DFT results

Calculations on a surface Ta atom (bonded to 5 N, and to C of the adsorbate; 2.6 Å below the adsorbate-free surface's top heavy atom) beside reacted CF (split into C (on N and Ta) and F (on Ta)) on distorted, bare (100) slab of cubic TaN (coverage = 0.65/nm2) with PBEsol ΔSCF on r²SCAN+rVV10 geometries (remark: its lab check passed, but had no case like this; the thin slab distorts; the surface is metastable, as it has a lower form; the slab is probably too thin, so it may be 0.4 eV off; other products may be lower) yield a core-level Ta 4f7/2 binding-energy shift (relative to the substrate's own line) of -0.63 eV.